First-principles data

Compound	Space group	Case	Method	Binding energy of a single interstitial H atom [eV]	ΔV_rel(H_i) [Å3]	net spin moment change of the simulation cell after inserting one hydrogen atom [Bohr magnetons]
delta′-NbN	P63/mmc	interstitial H	r2SCAN	-1.11	2.9	0.00